Simulation summary

## monoclinic Pt3Pd6TlCd2 (space group C2/m)
rVV10 results
density of states N(E) averaged over approximately E_F ± 0.4 eV: 0.834 states/eV per atom

## monoclinic Ti3NbSi8 (space group Cm)
r2SCAN results
density of states N(E) averaged over approximately E_F ± 0.4 eV: 0.322 states/eV per atom
highest Γ-point phonon frequency of the simulation cell: 473.0 cm-1
formation energy referenced to the Cmcm phases of NbSi2 and TiSi2: -2.276 meV/atom

## orthorhombic FeRuAl4 (space group Cmmm)
PBEsol results
remark: doubtful: it relaxed to a cell whose proportions differ from the given one's by over 8%
density of states N(E) averaged over approximately E_F ± 0.4 eV: 0.314 states/eV per atom
formation energy referenced to the I4/mmm phases of RuAl2 and FeAl2: 18.96 meV/atom

## In3Ga3N5As (space group P3m1)
r2SCAN results
density of states N(E) averaged over approximately E_F ± 0.4 eV: 0.145 states/eV per atom

## orthorhombic Nb6Mo3W (space group Amm2)
SG4 results
density of states N(E) averaged over approximately E_F ± 0.4 eV: 0.848 states/eV per atom
formation energy referenced to the I4/mmm phases of Nb3Mo2 and Nb3W2: 0.453 meV/atom

## monoclinic AlIn3N2PAs (space group Cm)
HSE06 results
density of states N(E) averaged over approximately E_F ± 0.4 eV: 0.070 states/eV per atom
formation energy referenced to the Cm phases of In4N2PAs and Al4N2PAs: -45.07 meV/atom

## hexagonal WTi5C6 (space group P-6m2), at the lattice parameters of WMo5C6
r2SCAN results
density of states N(E) averaged over approximately E_F ± 0.4 eV: 0.398 states/eV per atom

## tetragonal Co2HfV (space group P4/mmm)
WC results
density of states N(E) averaged over approximately E_F ± 0.4 eV: 1.027 states/eV per atom
DOS spin polarization near E_F: 58.26 %
maximum atom-resolved spin moment: 1.069 μ_B

## orthorhombic BaIn2 (space group Imma)
HSE06 results
remark: doubtful: the average over energy may be far from the value at the Fermi level itself, and can even change the other way
density of states N(E) averaged over approximately E_F ± 0.4 eV: 0.220 states/eV per atom

## Ga6N2P3As (space group P3m1)
PBEsol results
density of states N(E) averaged over approximately E_F ± 0.4 eV: 0.066 states/eV per atom

## A15 V3Sn
PBEsol results
density of states N(E) averaged over approximately E_F ± 0.4 eV: 1.378 states/eV per atom

## 1T-vanadium ditelluride (space group P-3m1)
PBEsol+SOC results
density of states N(E) averaged over approximately E_F ± 0.4 eV: 0.884 states/eV per atom
maximum atom-resolved spin moment: 1.204 μ_B
largest magnitude of the atomic orbital moment μ_L: 0.013 μ_B

## orthorhombic Sc2Ni8AlIn (space group Immm)
vdW-DF3-opt1 results
density of states N(E) averaged over approximately E_F ± 0.4 eV: 0.736 states/eV per atom
formation energy referenced to the Cmmm phases of ScNi4Al and ScNi4In: 0.560 meV/atom

## Ru2CuAl3 (space group P4/mmm)
HISS results
density of states N(E) averaged over approximately E_F ± 0.4 eV: 0.188 states/eV per atom

## trigonal WTiSe3Te (space group P3m1), -4.5% biaxial (0001) strain at constant perpendicular cell length
rev-vdW-DF2 results
density of states N(E) averaged over approximately E_F ± 0.4 eV: 0.428 states/eV per atom
ΔE vs. the undeformed cell: 48.31 meV/atom
average in-plane stress (tensile positive): -8.108 GPa

## orthorhombic YScB4 (space group Pmmm), m/n superlattice, m = 1, n = 1
HSEsol results
density of states N(E) averaged over approximately E_F ± 0.4 eV: 0.243 states/eV per atom

## tetragonal Ta8AlGaGe2 (space group P422)
AM05 results
density of states N(E) averaged over approximately E_F ± 0.4 eV: 0.600 states/eV per atom

## monoclinic La6SbPSe4 (space group C2/m), at the lattice parameters of La6AsPSe4
HSE06 results
density of states N(E) averaged over approximately E_F ± 0.4 eV: 0.367 states/eV per atom

## monoclinic MgHfAsP (space group P2/m)
r2SCAN+SOC results
density of states N(E) averaged over approximately E_F ± 0.4 eV: 0.138 states/eV per atom
formation energy referenced to the R-3m phases of MgHfAs2 and MgHfP2: 9.718 meV/atom

## rhombohedral AlPd3 (space group R-3m)
PBEsol results
density of states N(E) averaged over approximately E_F ± 0.4 eV: 0.734 states/eV per atom
highest Γ-point phonon frequency of the simulation cell: 251.5 cm-1

## monoclinic AgAu2Cu2 (space group C2/m)
PBEsol results
density of states N(E) averaged over approximately E_F ± 0.4 eV: 0.285 states/eV per atom
arithmetic mean of the Voigt and Reuss shear moduli: 31.51 GPa
Hill Young's modulus E_H: 88.63 GPa
highest Γ-point phonon frequency of the simulation cell: 186.5 cm-1
formation energy referenced to the C2/m phases of Au3Cu2 and Ag3Cu2: -23.90 meV/atom
polycrystalline Poisson's ratio ν (Hill average): 0.406

## TaSeS (space group P2/m), on the lattice of PtSeS
r2SCAN+rVV10 results
density of states N(E) averaged over approximately E_F ± 0.4 eV: 0.601 states/eV per atom

## orthorhombic Ta5MoN6 (space group Imm2)
r2SCAN results
density of states N(E) averaged over approximately E_F ± 0.4 eV: 0.256 states/eV per atom

## monoclinic MnCoNi10 (space group C2/m)
PBEsol+SOC results
density of states N(E) averaged over approximately E_F ± 0.4 eV: 1.297 states/eV per atom
maximum atom-resolved spin moment: 3.152 μ_B
largest magnitude of the atomic orbital moment μ_L: 0.081 μ_B